Formula  Space group  Method  Remark  Top optical phonon [cm⁻¹]
Co7Cu  P-6m2  SevenNet-l3i5 (machine-learned potential)  without LO-TO splitting  247